Computed values

| formula | space group | case | method | remark | result |
|---|---|---|---|---|---|
| Mn2AuN | R-3m | neutral N vacancy, 28-atom cell | r2SCAN meta-GGA | - | density of states within about 0.4 eV of the Fermi energy 0.527 states/eV per atom; spin polarisation near the Fermi level 3.78 %; total spin magnetic moment of the cell 53.25 Bohr magnetons; maximum site-projected spin moment 3.655 Bohr magnetons |
| CoPt2 | I41/amd | - | HSE06 hybrid DFT | - | density of states within about 0.4 eV of the Fermi energy 0.399 states/eV per atom; spin polarisation near the Fermi level -12.49 %; maximum site-projected spin moment 2.490 Bohr magnetons |
| Mg3Sc4Ru | P4/mmm | - | BEEF-vdW | - | density of states within about 0.4 eV of the Fermi energy 0.871 states/eV per atom |
| HfZrBi | I4mm | - | DFT (PBEsol) | - | density of states within about 0.4 eV of the Fermi energy 0.737 states/eV per atom |
| Ti4Co7Ge3Si3 | R3m | Cu substituting for Co (12-fold site), 1 in 14 | HSE06 hybrid DFT | doubtful: the cells may differ in a second way, such as a distortion that only some of them made, so their differences needn't come from the stated change | density of states within about 0.4 eV of the Fermi energy 0.343 states/eV per atom |
| Y4GeBi2Te | P2/m | neutral Bi antisite on the Ge site, 32-atom cell | DFT-LDA | - | density of states within about 0.4 eV of the Fermi energy 0.223 states/eV per atom |
| Co3AlSi5 | P-1 | neutral Si antisite on the Co site (next to 1 Al and 7 Si), 36-atom cell | vdW-DF3-opt1 | - | density of states within about 0.4 eV of the Fermi energy 0.353 states/eV per atom |
| Co2AgCu2 | P3m1 | - | r2SCAN meta-GGA | - | density of states within about 0.4 eV of the Fermi energy 0.553 states/eV per atom; spin polarisation near the Fermi level -49.44 %; maximum site-projected spin moment 1.931 Bohr magnetons |
| Sc3RuAl2 | P4/mmm | - | r2SCAN meta-GGA | - | density of states within about 0.4 eV of the Fermi energy 0.357 states/eV per atom |
| Mg5Sc3 | Cmmm | - | v2-sregTM | - | density of states within about 0.4 eV of the Fermi energy 0.850 states/eV per atom |
| Ti2Mn4Al3 | P-3m1 | neutral Ti antisite on the Al site (next to 8 Mn and 6 Ti), 36-atom cell | BEEF-vdW | - | density of states within about 0.4 eV of the Fermi energy 0.748 states/eV per atom; spin polarisation near the Fermi level -47.68 %; total spin magnetic moment of the cell 11 Bohr magnetons; maximum site-projected spin moment 1.412 Bohr magnetons |
| SrCo2O3 | Cmmm | - | DFT-LDA | - | density of states within about 0.4 eV of the Fermi energy 0.923 states/eV per atom; spin polarisation near the Fermi level -67.24 %; maximum site-projected spin moment 1.474 Bohr magnetons |
| W4MoC5 | P-6m2 | O substituting for C (site 1 of 3), 5% O | HSE06 hybrid DFT | - | density of states within about 0.4 eV of the Fermi energy 0.082 states/eV per atom |
| ZrCo4Ge6 | I-42m | - | DFT-LDA | - | density of states within about 0.4 eV of the Fermi energy 0.558 states/eV per atom |
| YNi3Si3 | I4/mmm | Ni-site Au (5-fold site), 1 in 12 | rMS-RPBEl | - | density of states within about 0.4 eV of the Fermi energy 0.358 states/eV per atom |
| Sr5Tl3 | Fmmm | neutral Sr vacancy (site 1 of 3), 32-atom cell | mTASK | - | density of states within about 0.4 eV of the Fermi energy 0.797 states/eV per atom |
| L12 VRh3 | - | vanadium-site Fe, 25% Fe | DFT (PBEsol) | - | density of states within about 0.4 eV of the Fermi energy 0.810 states/eV per atom; spin polarisation near the Fermi level 8.36 %; total spin magnetic moment of the cell 3.686 Bohr magnetons; maximum site-projected spin moment 3.054 Bohr magnetons |
| BaIrPdIn2 | P4/nmm | neutral Ir interstitial, 30-atom cell | HISS | - | density of states within about 0.4 eV of the Fermi energy 0.416 states/eV per atom |
| Au5AgSb | P4/mmm | neutral Au vacancy (10-fold site), 28-atom cell | DFT (PBEsol) | - | density of states within about 0.4 eV of the Fermi energy 0.364 states/eV per atom |
| Ag5In | R32 | In-site Cd, 1 in 4 | HSE12s | - | density of states within about 0.4 eV of the Fermi energy 0.225 states/eV per atom |
| CsCl-type nickel monoaluminide | - | Al-site Hf, 3.12% Hf | r2SCAN meta-GGA | - | density of states within about 0.4 eV of the Fermi energy 0.427 states/eV per atom |
| Au5Cu3 | Cmmm | neutral Cu vacancy (next to 10 Au and 2 Cu), 32-atom cell | r2SCAN meta-GGA | - | density of states within about 0.4 eV of the Fermi energy 0.278 states/eV per atom |
| Pt5InGe | P4/mmm | neutral In vacancy, 28-atom cell | r²SCAN+SOC | - | density of states within about 0.4 eV of the Fermi energy 0.624 states/eV per atom |
| Mn5Si3-type Zr5Si3 | P63/mcm | Bi substituting for Zr (8-fold site), 1 in 20 | AM05 | - | density of states within about 0.4 eV of the Fermi energy 0.591 states/eV per atom |
| Cu3BiS4 | Pmn21 | Bi-site Sn, 1 in 4 | DFT (PBEsol) | - | density of states within about 0.4 eV of the Fermi energy 0.576 states/eV per atom |
| Ba2Al4Si3Ge | P-4m2 | neutral Al vacancy (site 1 of 3), 30-atom cell | optB88-vdW | - | density of states within about 0.4 eV of the Fermi energy 0.287 states/eV per atom |
| Sr2ZrTaO6 | P-1 | In substituting for Ta, 1 in 4 | HSE06 hybrid DFT | - | density of states within about 0.4 eV of the Fermi energy 0.127 states/eV per atom |
| Y3PtAl3Ge2 | P-62m | - | HISS+SOC | - | density of states within about 0.4 eV of the Fermi energy 0.322 states/eV per atom |
| TaNbCo8Al2 | P3m1 | neutral Al vacancy (next to 3 Al, 12 Co and 1 Nb), 36-atom cell | r2SCAN meta-GGA | - | density of states within about 0.4 eV of the Fermi energy 0.950 states/eV per atom; spin polarisation near the Fermi level -36.06 %; total spin magnetic moment of the cell 38.01 Bohr magnetons; maximum site-projected spin moment 1.847 Bohr magnetons |
| Hf5Sn3 | P63/mcm | Hf-site Sc (8-fold site), 1 in 20 | r2SCAN meta-GGA | - | density of states within about 0.4 eV of the Fermi energy 0.562 states/eV per atom |
| MoReSn2S8 | P-6m2 | Sn-site Al, 12.5% Al | r²SCAN+rVV10 | - | density of states within about 0.4 eV of the Fermi energy 0.195 states/eV per atom |
| CoIn6 | P4/mmm | Zn substituting for In (site 1 of 3), 1 in 24 | DFT (PBEsol) | - | density of states within about 0.4 eV of the Fermi energy 0.580 states/eV per atom |